At the LAK on r2SCAN geometries level, an O atom (neighbours Ga at 1.85 Å (which has 5 O), Ga at 1.87 Å (2 O), Ga at 1.96 Å (6 O); 2.94 Å from the defect) at an O vacancy holding one H (charge 0; as H on metal; the missing O was bonded to 3 Ga; nearest metals Ga at 1.6 Å, Ga at 1.8 Å, Ga at 2.3 Å, Ga at 3.4 Å and Ga at 3.5 Å) in amorphous Ga-Zn mixed oxide with a molar Ga-to-Zn ratio of 5:1 (remark: not checked against measurements; a learned potential made the glass; this form is never the stable one in HSE06) shows a ¹⁷O isotropic hfcc of -54.3 MHz, a principal ¹⁷O hyperfine coupling constant of smallest magnitude of -44.8 MHz, an intermediate-magnitude principal component of the oxygen-17 hyperfine interaction of -45.3 MHz and a largest-magnitude principal component of the oxygen-17 hyperfine interaction of -72.7 MHz.
At the r2SCAN ΔSCF on r2SCAN+rVV10 geometries level, a C atom (bonded to 3 H and C; one of 3 alike) of intact adsorbed tBuCOOH on am-HfO2 with a surface OH concentration of 6.7 per nm² (at a coverage of 0.84/nm²) (remark: not checked against measurements; one small patch, and a learned potential made the glass; at best metastable, as a reacted form is lower) shows a core-level C 1s binding-energy shift (relative to C bonded to 3 H and C in gaseous tBuCOOH) of -1.05 eV, an initial-state part of the C 1s shift (relative to C bonded to 3 H and C in gaseous tBuCOOH) of 0.18 eV and a final-state (screening) part of the C 1s shift (relative to C bonded to 3 H and C in gaseous tBuCOOH) of -1.23 eV.
At the HSE06 on r2SCAN geometries level, a Zn atom (bonded to 4 O; 3.87 Å from the defect) at an O vacancy holding one H (charge -1; as H on metal; the missing O was bonded to 2 In and 1 Ga; nearest metals Ga at 1.8 Å, In at 2.2 Å, Zn at 2.7 Å, Ga at 3.0 Å and In at 3.2 Å) in low-density amorphous InGaZnO4 (4.75 g/cm³) (remark: such values missed their lab check; a learned potential made the glass; it may ionize in a larger cell; metals trap two of the electrons, and in HSE06 such forms are almost never as stable as charge +1) shows a nuclear quadrupole coupling constant C_Q of ⁶⁷Zn of 16.4 MHz.
At the r2SCAN+rVV10 level, the reaction HfCl4 → HfCl3* + Cl* (opening one of the surface's Si-O bonds) on α-cristobalite SiO2(101) with 4.9 Cl per nm² (1.63 nm² cell) (remark: this method missed its lab check on barriers) shows an E_TS − E_IS, with the adsorbed state as initial state (IS) of 2.44 eV and a TS energy relative to separated reactants of 2.07 eV.